Calculated properties

Q: What does MACE-MPA-0 (machine-learned potential) give for CaPbTeO6 [P312]?
A: The elastic constant C44 is 33.77 GPa, the Poisson's ratio (Hill average) is 0.293, the longitudinal speed of sound in a polycrystal is 4.873 km/s, the transverse speed of sound in a polycrystal is 2.637 km/s and the elastic Debye temperature is 358.2 K.

Task: estimate the PET-OMAD-S (machine-learned potential) result for In5Al3As4Sb4 [R3m].
Answer: elastic constant C44 20.52 GPa, Poisson's ratio (Hill average) 0.298, Vickers hardness (empirical estimate) 3.509 GPa, longitudinal speed of sound in a polycrystal 3.973 km/s, transverse speed of sound in a polycrystal 2.131 km/s and elastic Debye temperature 230.0 K

Task: estimate the PET-MAD-S 1.6 (machine-learned potential) result for HfIr3Y2 [P4/mmm, No. 123].
Answer: elastic constant C44 50.89 GPa, Poisson's ratio (Hill average) 0.362, longitudinal speed of sound in a polycrystal 3.925 km/s, transverse speed of sound in a polycrystal 1.827 km/s and elastic Debye temperature 228.8 K

Task: estimate the GGA-PBEsol result for Co5Rh [P-62m, No. 189].
Answer: elastic constant C44 106.3 GPa, Poisson's ratio (Hill average) 0.296, longitudinal speed of sound in a polycrystal 6.273 km/s, transverse speed of sound in a polycrystal 3.374 km/s and elastic Debye temperature 503.5 K

Q: What does PET-OMat-S (machine-learned potential) give for Co5CuNi [I4mm, No. 107]?
A: The elastic constant C44 is 127.3 GPa, the Poisson's ratio (Hill average) is 0.286, the longitudinal speed of sound in a polycrystal is 5.634 km/s, the transverse speed of sound in a polycrystal is 3.082 km/s and the elastic Debye temperature is 460.1 K.

Task: estimate the PET-MAD-S 1.6 (machine-learned potential) result for CaSr3Pd [I4mm].
Answer: elastic constant C44 8.80 GPa, Poisson's ratio (Hill average) 0.251, longitudinal speed of sound in a polycrystal 3.045 km/s, transverse speed of sound in a polycrystal 1.756 km/s and elastic Debye temperature 164.8 K

Q: What does SevenNet-0 (machine-learned potential) give for BiGa5P2Sb2 [R3m, No. 160]?
A: The elastic constant C44 is 14.72 GPa, the Poisson's ratio (Hill average) is 0.332, the longitudinal speed of sound in a polycrystal is 3.506 km/s, the transverse speed of sound in a polycrystal is 1.760 km/s and the elastic Debye temperature is 196.9 K.

Task: estimate the r²SCAN result for B2 VRu [Pm-3m].
Answer: elastic constant C44 103.8 GPa, Poisson's ratio (Hill average) 0.354, longitudinal speed of sound in a polycrystal 6.401 km/s, transverse speed of sound in a polycrystal 3.040 km/s and elastic Debye temperature 429.7 K

Q: What does Stillinger-Weber (force field) give for ordered Hg0.5Zn0.5S [P63mc, No. 186]?
A: The elastic constant C44 is 23.27 GPa, the Poisson's ratio (Hill average) is 0.353, the longitudinal speed of sound in a polycrystal is 4.502 km/s, the transverse speed of sound in a polycrystal is 2.145 km/s and the elastic Debye temperature is 255.1 K.

Task: estimate the SevenNet-l3i5 (machine-learned potential) result for MnRu2Al3 [P4/mmm].
Answer: elastic constant C44 46.46 GPa, Poisson's ratio (Hill average) 0.305, longitudinal speed of sound in a polycrystal 5.279 km/s, transverse speed of sound in a polycrystal 2.796 km/s and elastic Debye temperature 387.5 K

Task: estimate the SevenNet-l3i5 (machine-learned potential) result for F6ReSr [R-3, No. 148].
Answer: elastic constant C44 9.24 GPa, Poisson's ratio (Hill average) 0.252, longitudinal speed of sound in a polycrystal 2.540 km/s, transverse speed of sound in a polycrystal 1.463 km/s and elastic Debye temperature 176.9 K

Q: What does PET-OMat-S (machine-learned potential) give for Al2Au2Cd2Sr [R-3m, No. 166]?
A: The elastic constant C44 is 21.48 GPa, the Poisson's ratio (Hill average) is 0.335, the longitudinal speed of sound in a polycrystal is 3.280 km/s, the transverse speed of sound in a polycrystal is 1.635 km/s and the elastic Debye temperature is 191.8 K.